DFT results

- ZnO (wurtzite), Na content 4.17% and Y content 4.17% of cation sites, stress-free, one quasi-random Zn44Na2Y2O48 cell: r²SCAN+rVV10 mass density 5.573 g cm⁻³, effective polar phonon frequency (⊥ c) 397 cm^-1, effective IR-active phonon frequency for E ∥ c 354 cm^-1
- tetragonal (P42/nmc) ZrO2 with Fe on 18.8% of the cation sites and compensating vacancies on 4.69% of the O sites, stress-free, one quasi-random Zr26Fe6O61 cell: r²SCAN+rVV10 (remark: the tetragonal cell is distorted, and is tetragonal only on average) mass density 5.796 g cm⁻³, effective polar-mode frequency 246 cm^-1